Computed values

Q: What does LDA give for a nanosheet of WReS4 (Cm, #8) (2L)?
A: The density of electronic states g(E) within roughly 0.2 eV on either side of the Fermi level is 0.492 states/eV per atom.

Q: What does r2SCAN give for TlHfSe2Cl (P21/m, #11)?
A: The E_form is -1.42 eV per atom.

Task: estimate the TM result for the point defect Te_Se in a sheet of ScAgP2Se6 (1 of 18 replaced).
Answer: E_vac − E_VBM 5.64 eV

Q: What does HISS give for La5GaSe4 (I4/m, #87)?
A: The density of electronic states g(E) within roughly 0.2 eV on either side of the Fermi level is 0.324 states/eV per atom.

Q: What does MS0 give for the point defect Si_Pt in B20 PtAl (P213, #198) (6.25% Si doping)?
A: The density of electronic states g(E) within roughly 0.4 eV on either side of the Fermi level is 0.218 states/eV per atom.

Experiment gives ZnSe (F-43m) a band gap of 2.6 eV (0 K).
Q: What does TASK give for ZnSe (zinc(II) selenide) (P4/nmm, #129)?
A: The computed bandgap energy is 2.78 eV.

Task: estimate the TM result for Mg3Y3RhAgZn (P-6, #174).
Answer: density of electronic states g(E) within roughly 0.4 eV on either side of the Fermi level 0.727 states/eV per atom

Task: estimate the r2SCAN result for Nb substituting for V (site 2 of 2) in YInV2O8 (I-4m2) (1 in 6).
Answer: computed largest energy gap near the Fermi level 3.135 eV and computed HOMO-LUMO gap 3.135 eV

Q: What does PBEsol give for Sc3Ru3BP2 (P-62m, #189)?
A: The density of electronic states g(E) within roughly 0.4 eV on either side of the Fermi level is 0.262 states/eV per atom.

Q: What does PBEsol give for the (001) surface of SrLaCo (Cmcm) (7.9 Å film)?
A: The density of electronic states g(E) within roughly 0.2 eV on either side of the Fermi level is 1.159 states/eV per atom.

Q: What does PBEsol give for YNiF5 (C2/c, #15) (remark: not the ground state)?
A: The mean atomic volume is 14.1 Å³/atom.

Task: estimate the HSE12 result for the (110) MgRuNiAl surface (F-43m, #216) (16.8 Å thick film).
Answer: electron work function 4.38 eV

Task: estimate the PET-MAD-S 1.6 (machine-learned potential) result for a neutral Nb vacancy in a sheet of TaNbAgS4 (28-atom cell, from the pure elements).
Answer: formation enthalpy 4.76 eV

Task: estimate the PBEsol result for the point defect Au_Ag in HfPd6Ag (P4/mmm, #123) (1 of 4 replaced).
Answer: energy of substitution -0.24 eV

Q: What does PET-OMat-S (machine-learned potential) give for the neutral point defect V_Zr in ZrTi3N (Pm-3m, #221) (35-atom simulation cell, with respect to the elemental phases)?
A: The formation enthalpy is 2.18 eV.

Q: What does HSE06 give for a (10-10)-oriented surface of CdO (cadmium(II) oxide) (P63/mmc, #194) (10.0 Å thick film)?
A: The average nearest-neighbour interatomic distance is 2.188 Å, the film thickness measured between the outermost atomic centers is 7.686 Å and the minimum distance between any two atoms is 2.166 Å.